DFT results

Within transition-state theory on r2SCAN+rVV10 (no better than guessing on published processes), the initial uptake of SiCl4 with no inhibitor on (2×1)-reconstructed Si0.5Ge0.5(100) with every dimer atom capped by one H, versus a-SiO2 bearing 4.1 OH nm⁻² (precursor partial pressure 10 Pa) (remark: this method missed its lab check on sticking probabilities; first steps on ideal surfaces, not a film's selectivity; one patch of a glass that a learned potential made; the limits are for a further step that takes 1 s or no time; the reference surface relaxed to a lower form; the slab has a lower form; this approach missed its lab check on selectivity) is found to have a lower limit of log10 of the uptake rate on H-terminated SiGe over that on SiO2 (400 °C) of -6.8, a lower limit of log10 of the uptake rate on H-terminated SiGe over that on SiO2 (500 °C) of -5.8, a lower limit of log10 of the uptake rate on H-terminated SiGe over that on SiO2 (600 °C) of -5.0, a upper limit of log10 of the uptake rate on H-terminated SiGe over that on SiO2 (400 °C) of -4.7, a upper limit of log10 of the uptake rate on H-terminated SiGe over that on SiO2 (500 °C) of -4.0 and a upper limit of log10 of the uptake rate on H-terminated SiGe over that on SiO2 (600 °C) of -3.4.